Compound  Space group  Functional  Partial DOS of Sc 3d states at EF per eV and Sc atom  Partial DOS of Au 5d states at EF per eV and Au atom  Partial DOS of Zn 3d states at EF per eV and Zn atom
Au2ScZn4  #136  r²SCAN  1.00  0.046  0.006